Computed values

Formula; Space group; Theory; Undoped electrical conductivity over relaxation time along the best-conducting direction at 300 K [×10¹⁸ per Ω m s]; Undoped electrical conductivity over relaxation time along the best-conducting direction at 600 K [×10¹⁸ per Ω m s]; Undoped electrical conductivity over relaxation time along the best-conducting direction at 900 K [×10¹⁸ per Ω m s]; σ2/τ (undoped, 300 K) [×10¹⁸ per Ω m s]; σ2/τ (undoped, 600 K) [×10¹⁸ per Ω m s]; σ2/τ (undoped, 900 K) [×10¹⁸ per Ω m s]
As4Hf2Ni2Pd2Ti; Pm; HSE06+SOC; 25; 29; 34; 14; 16; 20